Simulation summary

* OH adsorbate on a clean CoSi2(111) substrate ending in a Si/Co/Si trilayer, coverage 0.91 per nm², intact: r2SCAN+rVV10 shortest O(adsorbate)-Co(surface) bond length 2.13 Å, shortest O(adsorbate)-Si(surface) bond length 1.71 Å, largest O-H bond length change upon adsorption -0.005 Å